Simulation summary

RPBE//PBE0-D3(BJ) run on gas-phase reaction Mo(acac)3 → Mo(acac)2 + acac, acac: acetylacetonate (remark: not checked against measurements) finished: reaction enthalpy at 298 K = 333.2 kJ/mol
DD-r2SCAN + one-dimensional multiphonon theory with HSE06 coupling run on C [Fd3̄m, cubic], vacancy (VC), M_tot = 0 μ_B at q = +2, M_tot = 1 μ_B at q = +1 (remark: such values missed their lab check badly, and real capture can be far faster) finished: direct multiphonon capture cross-section at 300 K (hole capture at charge +1) = 3.1e-19 cm²
PBE0-D3(BJ)//ωB97X-D3(BJ) run on gaseous BH3(OMe2), name: (dimethyl ether)trihydridoboron (remark: not checked against measurements; the ion is at best metastable; a dipole-bound anion wouldn't show in this basis) finished: adiabatic electron affinity (the anion is in loosely held pieces) = -0.38 eV
rev-vdW-DF2 run on adlayer of Cp on Ru(101̄1), 1.59 nm² of surface per periodic cell (remark: at best metastable in rev-vdW-DF2; a forced packing, past saturation) finished: work function (5.0 per nm²) = 4.21 eV, mean Bader charge per adsorbate (5.0 per nm²) = -0.39 e